Calculated properties

With PBE+D3, we obtain for CuZn₃O₄ in #156 a computed band gap Eg of 0.00 eV. With HSE06, we obtain for ZrSi₅N₈ in #166 (lattice parameters set to GeSi₅N₈ values) a computed band gap Eg of 2.86 eV. With PBE, we obtain for MnRhPdSn in #216 (at a pressure of 15 GPa) a computed band gap Eg of 0.00 eV. Calculations on Mg2CdZnS4 in I-42m (+2.4% biaxial strain in the (001) plane, other dimensions held) with HSE06@PBE yield a computed band gap Eg of 3.05 eV. Calculations on Li₂TaNbO₆ in #146 (at a pressure of 4 GPa) with revPBE yield a computed band gap Eg of 3.74 eV. With LDA, we obtain for Zn₄SeTe₃ in #121 a computed band gap Eg of 0.93 eV. With HSE06@PBE, we obtain for BaFCl in #129 (+0.75% biaxial strain parallel to (001)) a computed band gap Eg of 6.85 eV. With r2SCAN+rVV10, we obtain for Mg₃ZnO₄ in #123 a computed band gap Eg of 3.12 eV. With GLLB-SC, we obtain for titanium orthosilicate in #187 (+1% strain along [112̄0], no Poisson relaxation) a computed band gap Eg of 6.21 eV. Calculations on WPCl in P-6m2 with revPBE yield a computed band gap Eg of 0.00 eV. With LDA (VWN), we obtain for NaLi2F3 in P-3m1 a computed band gap Eg of 7.17 eV. Calculations on a sheet of Ga2SeS (-1% biaxial strain in its plane) with HSE06@PBE yield a computed band gap Eg of 3.15 eV. With r2SCAN, we obtain for Ga₅P₄As in #160 a computed band gap Eg of 1.61 eV. In the lab, GaP0.8As0.2 (alloy, F-43m) shows a band gap of 2.06 eV (polycrystal, indirect, photovoltaic and luminescence). With LDA, we obtain for Ga₃Al₃As₂PSb₃ in #159 (remark: doubtful: the gap is so narrow that the bands may be crossed or inverted) a computed band gap Eg of 0.08 eV. Calculations on Hf₃SnO₈ in #15 with r2SCANh yield a computed band gap Eg of 5.50 eV. With HSE03, we obtain for PtPdF₈ in #5 a computed band gap Eg of 1.72 eV.